Simulation summary

| crystal | method | remark | thermochemical threshold energy at 0 K [eV] |
|---|---|---|---|
| the gas-phase dissociative ionization e⁻ + PMe → P⁺ + CH3 + 2 e⁻ | r2SCAN-D4//ωB97X-D3(BJ) | not checked against measurements | 13.29 |